Benchmark for reppiaite (Mn5V2O8(OH)4)

Density
- calculated, r2SCAN+U: 3.89 g/cm³
- expt.: 3.91 g/cm³ (reppiaite)
- expt.: 3.846 g/cm³ (reppiaite, single crystal, calculated from X-ray cell)
- expt.: 3.92 g/cm³ (reppiaite, measured specific gravity)

Néel temperature
- calculated, r2SCAN+U: 43 K
- expt.: 57 K (reppiaite, canted antiferromagnetic order)